When cubic VRu2Zn(1 1 0) surface (space group Fm-3m) (8.4 Å thick film) is calculated with SOGGA (remark: doubtful: it includes the strain energy of another functional's geometry), the surface energy is 2.65 J/m2.